* LaSi$_2$Zn$_2$ [P4/mmm, #123]: AM05 volume 18.1 Å³/atom
* TaCo2Al [Fm-3m]: WC orbital moment of the most magnetic element 0.057 μB
* Be2SSe [I-42d]: hybrid DFT (HSE06) volume 15.6 Å³/atom
* ZnBeSeTe [P3m1]: DFT (PBEsol) energy of formation -0.47 eV/atom